First-principles data

We ran r2SCAN on Sc5AsS6(2 -1 1) (P1) and found that its surface energy is 0.6 J/m2.
When the (112) surface of Ca3HgO2(O2)2 (C2) is calculated with r2SCAN, the surface energy is 0.6 J/m2.
When Be11PtSe12(1 0 0) (Pmna) is calculated with r2SCAN (remark: perhaps lowered by a distortion), the surface energy is 0.2 J/m2.
We ran r2SCAN on Rh3Al2 (I4/mmm) and found that its volumetric mass density is 8.99 g/cc, its energy of cohesion is 5.59 eV/atom and its Fermi-level density of states is 0.557 per eV per atom.